{"formula": "cesium scandium oxide (CsScO₂)", "sg": "R3̄m", "xc": "GGA-PBEsol", "elastic Debye temperature [K]": 426.7}
{"formula": "cadmium mercury tin selenide (CdHgSn₂Se₂)", "sg": "Pccm", "case": "superlattice with 1/1 periodicity", "xc": "r2SCAN-L", "reflectance at 589 nm [%]": 53.01, "extinction coefficient at 589 nm": 3.007, "refractive index at 193 nm": 0.791, "extinction coefficient at 193 nm": 1.502}
{"formula": "tantalum aluminum silicide (TaAlSi)", "sg": "Pmn2₁", "case": "superlattice with 2/2 periodicity", "xc": "r²SCAN", "volume [Å³/atom]": 15.3}
{"formula": "Ga₄P₂AsSb", "sg": "I4̄", "xc": "r²SCAN", "electron effective mass [m_e]": 0.10}